DFT results

A Co-for-Ni substitution (CoNi) in Cu3Au-type Ni3Mn (1 of 24 replaced) was studied in r²SCAN-L, where its density of states within about 0.4 eV of the Fermi level equals 0.912 states/eV per atom, its spin polarisation near the Fermi level equals 6.19 %, its net spin moment of the cell equals 40.72 μB and its largest spin moment on one atom equals 3.347 μB.
YSc2N3 (P-3m1) was studied in TPSS, where its density of states within about 0.4 eV of the Fermi level equals 0.037 states/eV per atom.
Within r²SCAN, RhLaAsO (P4/nmm) is found to have a density of states within about 0.4 eV of the Fermi level of 0.464 states/eV per atom.
MAX-phase GaV2C was studied in WC, where its density of states within about 0.4 eV of the Fermi level equals 0.577 states/eV per atom.